Computed values

* adsorbed In cluster of size n = 4 on Ir(111), lowest form found, unreacted with the surface: r²SCAN+rVV10 (remark: this method missed its lab check; a larger cell may hold a lower, longer shape) binding energy per atom against isolated adatoms (positive if bound) 0.08 eV, energy to detach one atom as an isolated adatom 0.12 eV, binding energy per atom against free atoms (positive if bound) 3.75 eV, energy to split into adsorbed clusters of 2 and 2 atoms 0.21 eV